Relaxed structures from a DFT study of the gas-phase addition WO2Cl2 + HCOOH → WO(HCOO)(OH)Cl2

They can include metastable forms and fragments. Learned potentials proposed many of the starting structures.

A free molecule (1 C, 2 Cl, 2 H, 4 O and 1 W atoms, singlet), relaxed in ωB97X-D3(BJ):
10
pbc="F F F"
W 0.775 0.341 -0.266
Cl 1.555 -1.278 1.183
Cl -0.659 1.627 -1.538
O 0.985 1.679 0.992
H 0.337 1.847 1.691
O 2.125 0.459 -1.239
O -1.331 -0.343 0.714
C -1.326 -1.188 -0.189
H -2.129 -1.932 -0.328
O -0.332 -1.211 -1.022

The reactants' complex (1 C, 2 Cl, 2 H, 4 O and 1 W atoms, singlet), relaxed in ωB97X-D3(BJ):
10
pbc="F F F"
W 1.186 0.353 -0.578
Cl 2.641 1.344 -2
Cl 1.744 -1.773 -1.254
O 1.718 0.939 0.913
O -0.29 1.128 -1.021
O -0.168 -0.933 0.687
C -1.339 -0.718 1.01
H -1.844 -1.396 1.718
O -2.086 0.255 0.594
H -1.562 0.802 -0.069
